First-principles data

r2SCAN on r2SCAN+rVV10 geometries predicts that a surface N atom (bonded to 2 H and Si, and to Ti of the adsorbate; donating 2 H bonds to N; level with the adsorbate-free surface's top heavy atom) beside intact adsorbed TiBr4 on β-Si3N4(0001) with 6.0 NH2 and 6.0 NH per nm² (coverage 0.67 per nm²) has a Bader charge on N in the ground state of -1.65 e and a Q_Bader of N (final state, incl. core-hole charge) of -1.49 e. DFT (r2SCAN) gives fluorine at the nitrogen position (F_{N}) in wurtzite gallium nitride (No. 186) (charge state 0) a q_Bader(N) for one atom 3.3 Å from the defect center of -1.61 e, a q_Bader(N) for one atom 3.4 Å from the defect center of -1.60 e, a q_Bader(N) for one atom 4.1 Å from the defect center of -1.61 e and a q_Bader(N) for one atom 4.2 Å from the defect center of -1.61 e. DFT (r2SCAN) gives a defect pair of an oxygen vacancy and aluminum at the silicon position (V_{O}–Al_{Si}) in sinoite (disilicon dinitride oxide) (charge state +1) (remark: the vacancy's electrons may be shared out unevenly) a q_Bader(N) for one atom 3.4 Å from the defect center of -2.31 e, a q_Bader(Si) for one atom 3.5 Å from the defect center of 3.12 e, a N Bader charge (mean of 2 atoms, 3.5 Å from defect centre) of -2.28 e, a q_Bader(N) for one atom 3.8 Å from the defect center of -2.28 e, a q_Bader(Si) for one atom 3.9 Å from the defect center of 3.13 e and a Si Bader charge (mean of 2 atoms, 4.7 Å from defect centre) of 3.13 e. r2SCAN on r2SCAN+rVV10 geometries predicts that an N atom (in a molecule with no bond to the surface; bonded to H, C and Si; accepting an H bond from O, donating an H bond to O; one of 2 alike) of intact adsorbed SiH2(NHtBu)2 on OH-terminated α-cristobalite SiO2(101) bearing 4.9 single Si–OH groups per square nanometer (adsorbate coverage of 0.61 per nm²) has a Bader charge on N in the ground state of -1.59 e, a Q_Bader of N (final state, incl. core-hole charge) of -1.37 e, a core-hole-induced increase in the adsorbate's Bader electron count (overestimates CT) of 0.11 and a highest minus lowest initial-state N 1s core-level shift (CLS) among like atoms of 0.17 eV. DFT (r2SCAN) gives a carbon interstitial defect (C_{i}) in wurtzite aluminum nitride (charge state +4) a N Bader charge (mean of 3 atoms, 1.4 Å from defect centre) of -1.88 e, an Al Bader charge (mean of 3 atoms, 2.2 Å from defect centre) of 2.39 e, an Al Bader charge (mean of 3 atoms, 2.7 Å from defect centre) of 2.40 e, a N Bader charge (mean of 3 atoms, 3.0 Å from defect centre) of -2.38 e, a N Bader charge (mean of 3 atoms, 3.2 Å from defect centre) of -2.38 e and an Al Bader charge (mean of 2 atoms, 3.9 Å from defect centre) of 2.37 e. r2SCAN on r2SCAN+rVV10 geometries predicts that an N atom (bonded to 2 H and 2 C) of intact adsorbed HNMe2 on fully oxygen-covered TiN(111), with the O adatoms extending the N sublattice and a third of them carrying H (adsorbate coverage of 1.08 per nm²) (remark: an idealized termination; at best metastable, as a reacted form is lower) has a Bader charge on N in the ground state of -1.16 e. r2SCAN on r2SCAN+rVV10 geometries gives an N atom (bonded to 3 F, and to Rh of the surface) of intact adsorbed NF3 on bare Rh(111) slab (adsorbate coverage of 1.01 per nm²) (remark: at best metastable, as a reacted form is lower) a Bader charge on N in the ground state of 0.72 e, a Q_Bader of N (final state, incl. core-hole charge) of 0.30 e and a core-hole-induced increase in the adsorbate's Bader electron count (overestimates CT) of 1.06. r2SCAN on r2SCAN+rVV10 geometries gives an N atom (bonded to H, C and N) of intact adsorbed 1,2,4-triazole on Ru(0001) slab with H adatoms in threefold fcc sites at full monolayer coverage (adsorbate coverage of 0.99 per nm²) a Bader charge on N in the ground state of -0.89 e, a Q_Bader of N (final state, incl. core-hole charge) of -0.98 e and a core-hole-induced increase in the adsorbate's Bader electron count (overestimates CT) of 0.61.